Simulation summary

Calculations on the (0 0 1) surface of hafnium selenide (Hf3Se2) (I4/mmm, no. 139) (slab: large) with RPBE yield a hydrogen adsorption energy calculated with the RPBE functional of 0.74 eV, a chlorine adsorption energy calculated with the RPBE functional of -0.21 eV and a DFT-RPBE ΔΔE_ads(H − Cl) of 0.96 eV.